DFT results

Ti3AlCrN5 (Cm); DFT-r2SCAN; ρ 5.314 g cm⁻³; mean nearest-neighbor separation 2.040 Å; a 9.807 Å; b-axis lattice constant 2.951 Å; cell parameter along the c axis 7.259 Å; angle between the a and c axes of the conventional cell 119.5 °
(11-20)-oriented trigonal Al1 As1 In2 P2 surface (P3m1), film 4.1 angstroms in thickness; RPBE; electron affinity χ 3.36 eV
P1 Te2 Ti1 Zr1, neutral Te on the P site (next to 4 Ti and 2 Zr) in a sheet, 20-atom simulation cell; DFT-PBE; work function Φ 4.94 eV
(10-10)-oriented trigonal Al1 N6 Sc5 surface (P31m), film 5.4 angstroms in thickness; DFT-PBE; electron affinity χ 2.10 eV
(001)-oriented orthorhombic N3 Ti2 Zr1 surface (Immm), film 9.3 angstroms in thickness; DFT-PBE; E_surf 2.68 J/m2
orthorhombic Mo3 Re1 Se8 (Pmm2), Ti replacing Mo (site 1 of 3), substitution level 1/6; PBE+D3(BJ); a 3.302 Å; b-axis lattice constant 12.34 Å; cell parameter along the c axis 5.702 Å; mean dopant–neighbour distance over the 6 closest atoms 2.521 Å; change in cell volume per atom -1.247 %
monoclinic Al2 As5 Ga1 In2 (Cm), neutral As monovacancy (next to 3 Al and 1 In), 30-atom simulation cell, with respect to the elemental phases; DFT-PBEsol (remark: doubtful); ΔEf 3.39 eV
monoclinic Pt3 S1 Se5 (Cm), As replacing Se (site 5 of 5), substitution level 1/15; DFT-r2SCAN; DOS within ~0.4 eV of EF 0.171 states/eV per atom